{"compound": "Sc2In2GaN5", "space_group": "Cm", "method": "PET-OMat-S+D3(BJ) (machine-learned potential)", "K_0 [GPa]": 185}
{"compound": "monoclinic SnGe2Si3N8", "space_group": "No. 12", "system": "+2.4% uniaxial strain parallel to [100]", "method": "PBEsol", "cell volume per atom [Å^3/atom]": 9.8}
{"compound": "Ti3Ni5P4", "space_group": "Pm", "method": "PBE", "net magnetization [Bohr magnetons per atom]": 0.00}
{"compound": "rhombohedral Bi3SbTe6", "space_group": "No. 160", "system": "under biaxial strain of +0.5% in the (001) plane", "method": "PBE+D3(BJ)", "lattice parameter c [Å]": 60.04, "mass density [g/cc]": 7.570, "mean nearest-neighbor separation [Å]": 3.088, "minimum first-shell coordination distance d_min of Sb [Å]": 3.024, "longest Sb bond length in the first coordination shell [Å]": 3.168, "out-of-plane strain ε_⊥ for the (001) orientation [%]": -0.522}
{"compound": "HfVSe2Te2", "system": "ultrathin sheet", "method": "HSE03", "calculated electronic band gap [eV]": 0.00}
{"compound": "cubic FeRu intermetallic", "space_group": "No. 221", "method": "PET-OMat-S (machine-learned potential)", "remark": "not the ground state", "isotropic shear modulus μ (Hill approximation) [GPa]": 91.36, "Young's modulus (Voigt–Reuss–Hill average) [GPa]": 235.0, "elastic stiffness coefficient c11 [GPa]": 243.8, "elastic stiffness coefficient c12 [GPa]": 152.7, "elastic stiffness coefficient c44 [GPa]": 145.1, "ν_VRH": 0.286}
{"compound": "rhombohedral GaSbPAs", "space_group": "No. 160", "method": "MACE-MPA-0 (machine-learned potential)", "elastic stiffness coefficient c11 [GPa]": 68.85, "elastic stiffness coefficient c12 [GPa]": 20.36, "elastic stiffness coefficient c13 [GPa]": -5.54, "elastic stiffness coefficient c33 [GPa]": 20.01, "elastic stiffness coefficient c44 [GPa]": -15.39}
{"compound": "Rb2Pd3Se4", "space_group": "Fddd", "system": "+1.5% biaxial strain in the (001) plane, other dimensions held", "method": "PBEsol", "calculated minimum direct band gap [eV]": 1.025}